DFT results

When InMe3 adsorbed on Ge(100)-(2×1), with one Cl on each dimer atom (coverage 0.78 per nm², intact) is calculated with r²SCAN+rVV10 (remark: at best metastable, as a reacted form is lower in r2SCAN+rVV10), the length of the shortest adsorbate-to-surface In-Cl bond is 3.06 Å and the maximum adsorption-induced In–C bond length change is 0.012 Å.

When the band of the Si-O stretch of OH bonded to Si (mixed with the motion of the slab's own bonds; bend of OH bonded to Si; the lower in wavenumber of 2 such; one mode per cell) at the reacting site after the step O-H* + SiH3(NiPr2) → O-SiH3* + HNiPr2 on amorphous SiO2 with 4.1 OH per nm² (1.5 nm² cell) is calculated with rev-vdW-DF2 (remark: not checked against measurements; one small patch, and a learned potential made the glass; the product may have lower forms), the per-cell infrared absorption intensity for light polarized normal to the surface is 2.9 km/mol.

We ran r2SCAN on interstitial Cu in zinc-blende GaAs (F-43m) (charge +1) (remark: rough, as an atom is too loosely held to be harmonic) and found that its radial force constant k<sub>r</sub> between Cu and each of its 3 nearest As neighbours is 4.0 eV/Å² and its radial force constant k<sub>r</sub> between Cu and each of its 3 nearest Ga neighbours is 2.5 eV/Å².

When the gas-phase dissociative electron attachment e⁻ + GaH3(C2H4) → GaH2(C2H4)⁻ + H is calculated with B2GP-PLYP-D3(BJ)//ωB97X-D3(BJ) (remark: not checked against measurements), the E<sub>th</sub> (thermochemical, 0 K) is 1.72 eV.

When rhenium in place of an tantalum atom in amorphous TaN (site average) is calculated with r2SCAN (remark: not checked against measurements; a learned potential made the glass; other atoms move most in some hops; the electronic state varies in some hops; sites were chosen for an easy hop of the host's atom), the energy barrier for hopping into an adjacent Ta vacancy is 1.18 eV.

When O-deficient, Dy-doped monoclinic ZrO<sub>2</sub> (P21/c), 6.25% of cation sites holding Dy and 1.56% of O sites empty for charge neutrality (cell and ions relaxed to zero stress, single Zr<sub>30</sub>Dy<sub>2</sub>O<sub>63</sub> SQS cell) is calculated with PBEsol (remark: not checked against measurements), the ΔE relative to the polar Pca2_1 phase is -43.4 meV per formula unit.

We ran rev-vdW-DF2 on the band of the Si-H stretch of SiH3 bonded to Si (one mode per cell) at the reacting site after the step Si2H6(g) → Si2H5* + H* (at an adatom and the nearest rest atom (bare Si and bare Si)) on clean Si(111)-2×2 with adatoms (cell covering 1.5 square nanometres) (remark: not checked against measurements; the product may have lower forms) and found that its per-cell infrared absorption intensity for light polarized normal to the surface is 12 km/mol.

We ran PBEsol on the band of the bend of OH bonded to Ga (the 2nd highest in wavenumber of 4 such; 2 modes per cell) on hydroxylated (010) β-Ga<sub>2</sub>O<sub>3</sub> (OH coverage: 5.8 nm⁻² terminal, 5.8 nm⁻² bridging) (cell covering 1.4 square nanometres) (remark: not checked against measurements; rough, from few k-points) and found that its infrared intensity per cell, sum of the two in-plane polarizations is 150 km/mol.

When COH* on TiSi<sub>2</sub>(131) (C54 phase, Si/Ti termination, cell with a < b < c) is calculated with RPBE//rev-vdW-DF2 (remark: the same calculation in rev-vdW-DF2 missed its lab check), the formation energy taking CH<sub>4</sub>(g), H<sub>2</sub>O(g) and H<sub>2</sub>(g) as reference states is 2.23 eV.

When the reaction Al* + 3 F* + 3 HBr(g) → Al vacancy + AlBr3(g) + 3 HF(g) at a top Al atom (originally bonded to 2 O and 2 F) on amorphous Al2O3 with 7.2 F per nm² (1.11 nm² cell) is calculated with r²SCAN+rVV10 (remark: this method missed its lab check on which materials etch; one patch of a glass that a learned potential made; the surface is metastable, as it has a lower form), the overall reaction energy per atom removed is 3.99 eV.

When cyclo[CH(SiCl)CHCHCHCH] adsorbed on Si-terminated IrSi(011) (axes b < a < c) is calculated with RPBE//rev-vdW-DF2 (remark: the same calculation in rev-vdW-DF2 missed its lab check), the E<sub>form</sub> using HCl, SiH<sub>4</sub>, CH<sub>4</sub> and H<sub>2</sub> gases as references is 5.06 eV.

When the aqueous conversion of [ZrCl(OH)2(H2O)3]⁺ (octahedral, singlet) to [ZrCl(OH)2(H2O)5]⁺ (dodecahedral, singlet) (stoichiometry completed with H₂O(l)) is calculated with ωB97M-V/SMD//B3LYP-D4 with 12 explicit outer waters and a learned potential's vibrations (remark: not checked against measurements; unsure by about 10 kJ/mol), the ΔG°(25 °C) is 12.0 kJ mol⁻¹.

We ran rev-vdW-DF2 on CH<sub>3</sub>N(CH<sub>3</sub>)CH<sub>2</sub>CN(CH<sub>3</sub>)CH<sub>3</sub>(ads) → CH<sub>3</sub>N(CH<sub>2</sub>)CH<sub>2</sub>CN(CH<sub>3</sub>)CH<sub>3</sub>(ads) + H(ads) on the Co(0001) surface and found that its breaking C-H bond distance at the TS is 1.50 Å, its magnitude of the TS imaginary frequency with the slab atoms held fixed is 961 cm-1, its net Bader charge on the adsorbate in the activated complex is -0.58 e and its ΔE<sub>ZPE</sub>‡ for the forward reaction is -0.18 eV.

We ran r2SCAN on the H<sub>i</sub>-V<sub>Ti</sub> complex in tetragonal SrTiO<sub>3</sub> (No. 140) (charge -3, atom: Sr with 12 O at 2.55 to 3.01 Å, 3.2 Å from the defect) and found that its Sr Bader charge q (ground state) is 1.62 e and its change in Sr Bader charge relative to the perfect crystal is -0.01 e.

When a Ga atom (neighbours O at 1.81, 1.84 and 1.95 Å; nearest metal Zn at 2.95 Å; 1.67 Å from the defect) with the most spin in its sphere at an O vacancy (charge +1; the missing O was bonded to 1 In, 2 Ga and 1 Zn; nearest metals Ga at 1.7 Å, Zn at 2.0 Å, Ga at 2.3 Å, In at 2.4 Å and Ga at 3.5 Å) in amorphous In-Ga-Zn-O (In:Ga:Zn = 1:4:1) is calculated with LAK on r²SCAN geometries (remark: a learned potential made the glass; this form is never the stable one in HSE06), the s-orbital spin population in the atom's PAW sphere is 0.092 electrons, the atomic p spin population (PAW sphere) is 0.107 electrons and the spin-up minus spin-down d occupation in the atom's PAW sphere is 0.008 electrons.

When the aqueous cleavage of the Si-C bond of Si(OH)3-CH2OH (a cluster model of a low-k film, as made or after a plasma) by HF2⁻ (explicit solvation by 3 further H2O, 1 mol dm⁻³ etchant, by an associative mechanism) is calculated with PBE0-D3(BJ)/SMD//B3LYP-D4 (remark: this method missed its lab check), the complexation free energy at 25 °C (reactant complex minus separated reactants) is 12.3 kJ mol⁻¹, the free energy of the Si–F bond-forming transition state TS1 relative to the isolated reactants at 25 °C is 48.9 kJ mol⁻¹, the relative Gibbs energy of the intermediate adduct (25 °C, separated reactants taken as zero) is 25.9 kJ mol⁻¹, the free energy of the second transition state (Si–C bond breaking and hydrogen transfer) relative to the isolated reactants at 25 °C is 139.7 kJ mol⁻¹ and the ΔG(separated reactants → product complex) at 25 °C is -112.1 kJ mol⁻¹.

When gaseous InMe2(NSi2H6) (name: (disilylamido)dimethylindium) is calculated with binary-encounter-Bethe (BEB) theory on Hartree-Fock orbitals with an ωB97M-V threshold (remark: not checked against measurements), the total electron-impact ionization cross section Q<sub>ion</sub>(70 eV) is 19.9 Å², the total electron-impact ionization cross section Q<sub>ion</sub>(100 eV) is 19.1 Å², the total electron-impact ionization cross section Q<sub>ion</sub>(200 eV) is 15.0 Å², the total electron-impact ionization cross section Q<sub>ion</sub>(500 eV) is 8.80 Å² and the total electron-impact ionization cross section Q<sub>ion</sub>(1000 eV) is 5.34 Å².

When a V_O–N complex near the a-Al<sub>2</sub>O<sub>3</sub>/bixbyite In<sub>2</sub>O<sub>3</sub>(001) interface (4.7 Å deep in bixbyite-phase In<sub>2</sub>O<sub>3</sub>, relative to interface 1) is calculated with HSE06 (remark: one site in one model; not checked against measurements), the energy released on binding a free N atom, with the defect in charge state +2 both before and after is 1.71 eV, the energy released on binding a free N atom, with the defect in charge state +1 both before and after is 2.59 eV, the energy released on binding a free N atom, with the defect in charge state 0 both before and after is 3.83 eV, the E<sub>bind</sub> referenced to a free N atom (Fermi energy at the VBM of bixbyite-phase In<sub>2</sub>O<sub>3</sub>, positive if favorable) is 3.07 eV, the energy gain on capture of a neutral N atom from vacuum (Fermi level at the gap centre of In<sub>2</sub>O<sub>3</sub> in the bixbyite structure, positive if exothermic) is 1.77 eV and the nitrogen binding energy referenced to the isolated atom in the n-type limit (Fermi energy at the CBM of bixbyite In<sub>2</sub>O<sub>3</sub>, positive if favorable) is 4.44 eV.

We ran rev-vdW-DF2 with HSE06 band edges on the W<sub>i</sub> defect in rhombohedral YOF (Δμ<sub>i</sub> = 0 for all elements, relative to the elemental phases) (remark: a lower state may be missing; not checked against measurements) and found that its ΔH<sub>f</sub> (E<sub>F</sub> = E<sub>VBM</sub> + E<sub>g</sub>/2) is 5.42 eV and its q minimizing the formation energy E<sub>f</sub>(q) at E<sub>F</sub> = E<sub>g</sub>/2 above the VBM is 2 e.

We ran ωB97M-V/SMD//B3LYP-D4 on the second intermediate in the aqueous oxidation of the Ge-Si bond of Ge(SiH3)F2-SiH3 (a cluster model of SiGe) by peracetic acid (3 further explicit waters, etchant at 1 mol/L, multistep oxidation; at this point: with the bond broken and nothing in its place) and found that its bond order (Wiberg) of the Ge–Si linkage to the departing fragment is 0.25, its intrinsic atomic orbital partial charge on the central germanium atom is 0.59 e and its q<sub>IAO</sub>(leaving Si) is 0.89 e.

We ran r²SCAN+rVV10//rev-vdW-DF2 on cyclo[C(O)CCHCHCCHCHCH2] adsorbed on Rh(211) (remark: the same calculation in rev-vdW-DF2 missed its lab check; the slab's lower magnetic state isn't used) and found that its formation energy taking H<sub>2</sub>O(g), CH<sub>4</sub>(g) and H<sub>2</sub>(g) as reference states is 8.98 eV.

When polar orthorhombic (space group No. 29) ZrO<sub>2</sub> with Ca on 3.12% of cation sites, compensating V_O on 1.56% and uncompensated V_O on 1.56% of O sites (σ = 0, Zr<sub>31</sub>CaO<sub>62</sub> SQS (one configuration), homogeneous P reversal through P4_2/nmc) is calculated with r²SCAN+rVV10 (remark: this method missed its lab check; real films switch at far lower fields), the intrinsic coercive field for forward switching, from the steepest slope of the energy path is 7.8 MV/cm and the E<sub>c</sub>,int from the path's maximum slope, backward direction is 5.6 MV/cm.

We ran r²SCAN with spin–orbit coupling + Boltzmann transport with a constant mean free path on TaPt<sub>3</sub> (No. 11) (r2SCAN-relaxed structure, a < b < c) (remark: the same calculation in r2SCAN missed its lab check; a component's sign depends on the scattering that is assumed; so anisotropic that a polycrystal's value can lie far from the mean) and found that its low-field ordinary Hall constant at 295 K, averaged over field directions (positive if hole-like) is -4.88 ×10⁻¹⁰ m³/C.

When an In atom (bonded to 6 O; 2.81 Å from the defect) at interstitial H (charge +1; as a hydroxyl; nearest metals Ga at 2.6 Å, In at 2.6 Å, Ga at 2.7 Å, In at 2.8 Å and In at 3.0 Å) in amorphous In-Ga-Zn-O (In:Ga:Zn = 2:3:1) is calculated with r2SCAN (remark: such values missed their lab check, which had only other elements; a learned potential made the glass), the quadrupole coupling constant C_Q of ¹¹⁵In is 345 MHz and the quadrupolar asymmetry parameter η<sub>Q</sub> is 0.78.